First-principles data

trigonal Nb2C in P-3m1, +1% biaxial strain in the (0001) plane, other dimensions held by DFT-r2SCAN → density of electronic states g(E) within roughly 0.2 eV on either side of the Fermi level 0.340 states/eV per atom, total energy per atom referenced to zero strain 4.981 meV atom⁻¹, avg. in-plane stress (+ = tension) 5.535 GPa
orthorhombic HfZrTiN3 in Imm2, +1.5% uniaxial strain along [100], other dimensions held by DFT-PBEsol → density of electronic states g(E) within roughly 0.2 eV on either side of the Fermi level 0.380 states/eV per atom, total energy per atom referenced to zero strain 3.559 meV atom⁻¹, σ_uniaxial (tensile > 0) 6.982 GPa
orthorhombic Ti2WGe6 in C222, +1.5% biaxial strain in the (001) plane by DFT (LDA) → density of electronic states g(E) within roughly 0.2 eV on either side of the Fermi level 0.327 states/eV per atom
monoclinic Nb2FeNiS2 in Pm by DFT-PBE (remark: doubtful) → density of electronic states g(E) within roughly 0.2 eV on either side of the Fermi level 0.208 states/eV per atom
Ba2FeNbO6 in P4/mmm, -3% biaxial strain in the (110) plane by DFT-PBEsol (remark: not the ground state) → density of electronic states g(E) within roughly 0.2 eV on either side of the Fermi level 0.272 states/eV per atom, spin polarisation of the electronic states near the Fermi level -35.78 %, maximum spin magnetic moment on a single atom 3.082 μ_B, total energy per atom referenced to zero strain 20.99 meV atom⁻¹, avg. in-plane stress (+ = tension) -8.617 GPa
tetragonal MgMnO2 in P4/mmm by DFT-PBEsol (remark: not the ground state) → density of electronic states g(E) within roughly 0.2 eV on either side of the Fermi level 0.276 states/eV per atom, average band velocity magnitude at EF 3.355 10⁵ m/s, spin polarisation of the electronic states near the Fermi level -39.72 %, maximum spin magnetic moment on a single atom 2.841 μ_B
PaC in Fm-3m by DFT-PBEsol → density of electronic states g(E) within roughly 0.2 eV on either side of the Fermi level 0.806 states/eV per atom, average band velocity magnitude at EF 4.901 10⁵ m/s
rhombohedral ordered HgSe0.5Te0.5 in R-3m, on the lattice of Cd2SeTe by DFT-PBEsol → density of electronic states g(E) within roughly 0.2 eV on either side of the Fermi level 0.555 states/eV per atom, average band velocity magnitude at EF 6.745 10⁵ m/s
hexagonal MnTe in P63/mmc, +2.4% biaxial strain in the (0001) plane, other dimensions held by WC → density of electronic states g(E) within roughly 0.2 eV on either side of the Fermi level 1.290 states/eV per atom, average band velocity magnitude at EF 2.194 10⁵ m/s, spin polarisation of the electronic states near the Fermi level -37.62 %, maximum spin magnetic moment on a single atom 2.370 μ_B [measured: unstrained MnTe (NiAs type, P63/mmc): ordered moment = 5 μB (for Mn)]
L12 ScAl3, on the lattice of ScGa3 by DFT-PBE → density of electronic states g(E) within roughly 0.2 eV on either side of the Fermi level 0.334 states/eV per atom, orientationally averaged unscreened plasma frequency 5.670 eV, direction-averaged ρλ 13.36 10⁻¹⁶ Ω m²
hexagonal WAsBr in P-6m2, at 1.5 GPa by LAK → density of electronic states g(E) within roughly 0.2 eV on either side of the Fermi level 0.647 states/eV per atom
orthorhombic Nb4CN3 in Imm2 by DFT-PBE → density of electronic states g(E) within roughly 0.2 eV on either side of the Fermi level 0.383 states/eV per atom
C11b WSi2, -1.2% uniaxial strain along [001] by r2SCAN+SOC → density of electronic states g(E) within roughly 0.2 eV on either side of the Fermi level 0.070 states/eV per atom
tetragonal LaRh2B2C in I4/mmm by DFT-PBE → density of electronic states g(E) within roughly 0.2 eV on either side of the Fermi level 0.379 states/eV per atom, orientationally averaged unscreened plasma frequency 4.327 eV, intraband plasma frequency ωp (E ∥ ab) 4.652 eV, free-carrier plasma energy in the c direction 3.587 eV, direction-averaged ρλ 14.25 10⁻¹⁶ Ω m², bulk resistivity × MFP, basal plane 12.53 10⁻¹⁶ Ω m²
rhombohedral CoAg2Al in R-3m by r2SCAN+rVV10 → density of electronic states g(E) within roughly 0.2 eV on either side of the Fermi level 0.485 states/eV per atom, average band velocity magnitude at EF 4.958 10⁵ m/s, spin polarisation of the electronic states near the Fermi level -43.84 %, maximum spin magnetic moment on a single atom 2.078 μ_B
TiP-type HfP in P63/mmc by DFT-PBEsol (remark: doubtful: the average over energy may be far from the value at the Fermi level itself, and can even change the other way) → density of electronic states g(E) within roughly 0.2 eV on either side of the Fermi level 0.246 states/eV per atom
monoclinic Sr2RuNbO6 in C2/m, +1.6% biaxial strain in the (001) plane by RPBE → density of electronic states g(E) within roughly 0.2 eV on either side of the Fermi level 0.328 states/eV per atom, spin polarisation of the electronic states near the Fermi level -82.08 %, maximum spin magnetic moment on a single atom 0.722 μ_B
rhombohedral SnSi4CGe4 in R3m by DFT-PBE → density of electronic states g(E) within roughly 0.2 eV on either side of the Fermi level 0.117 states/eV per atom
orthorhombic Ni3Cu3Sn2 in Pmm2, +0.5% biaxial strain in the (001) plane by TPSS → density of electronic states g(E) within roughly 0.2 eV on either side of the Fermi level 0.535 states/eV per atom
rhombohedral Zn6GaBi in R-3m, on the lattice of Cd6GaBi by rev-vdW-DF2 → density of electronic states g(E) within roughly 0.2 eV on either side of the Fermi level 0.456 states/eV per atom
orthorhombic ordered RuCl0.5Br2.5 in Amm2 by DFT-PBEsol → density of electronic states g(E) within roughly 0.2 eV on either side of the Fermi level 0.697 states/eV per atom
orthorhombic ZrNb2N3 in Immm, -1.2% biaxial strain in the (100) plane by DFT-PBE → density of electronic states g(E) within roughly 0.2 eV on either side of the Fermi level 0.391 states/eV per atom, total energy per atom referenced to zero strain 6.177 meV atom⁻¹, avg. in-plane stress (+ = tension) -6.944 GPa
orthorhombic CuBiS2 in Amm2 by DFT-PBE → density of electronic states g(E) within roughly 0.2 eV on either side of the Fermi level 0.258 states/eV per atom, average band velocity magnitude at EF 4.368 10⁵ m/s
tetragonal MnFePt2 in I-4m2, -0.5% uniaxial strain along [001] by r2SCAN+rVV10 → density of electronic states g(E) within roughly 0.2 eV on either side of the Fermi level 0.491 states/eV per atom, average band velocity magnitude at EF 4.409 10⁵ m/s, spin polarisation of the electronic states near the Fermi level 41.55 %, maximum spin magnetic moment on a single atom 3.917 μ_B
cubic ZnTiAg2 in Fm-3m by DFT-r2SCAN → density of electronic states g(E) within roughly 0.2 eV on either side of the Fermi level 0.466 states/eV per atom, average band velocity magnitude at EF 4.407 10⁵ m/s
trigonal NbGeCSi in P3m1 by vdW-DF-cx → density of electronic states g(E) within roughly 0.2 eV on either side of the Fermi level 0.341 states/eV per atom, average band velocity magnitude at EF 5.936 10⁵ m/s
tetragonal Sr2TiRuO6 in I4/m by DFT-PBEsol → density of electronic states g(E) within roughly 0.2 eV on either side of the Fermi level 0.572 states/eV per atom
BaZrGe2Si2 in Imm2 by DFT-PBE (remark: doubtful) → density of electronic states g(E) within roughly 0.2 eV on either side of the Fermi level 0.241 states/eV per atom
hexagonal V2InC in P63/mmc, +3% uniaxial strain along [1-100] by DFT-PBE → density of electronic states g(E) within roughly 0.2 eV on either side of the Fermi level 0.691 states/eV per atom, total energy per atom referenced to zero strain 9.408 meV atom⁻¹, σ_uniaxial (tensile > 0) 6.294 GPa
hexagonal Ag3Sn in P-6m2, at 7.5 GPa by PBE+D3 → density of electronic states g(E) within roughly 0.2 eV on either side of the Fermi level 0.256 states/eV per atom, average band velocity magnitude at EF 12.85 10⁵ m/s
hexagonal Li2AgNbO4 in P-6m2, at 12 GPa by DFT-PBE → density of electronic states g(E) within roughly 0.2 eV on either side of the Fermi level 0.194 states/eV per atom
Pt2Ni2GeSi3 in Pm, -0.8% biaxial strain in the (001) plane by optB88-vdW → density of electronic states g(E) within roughly 0.2 eV on either side of the Fermi level 0.247 states/eV per atom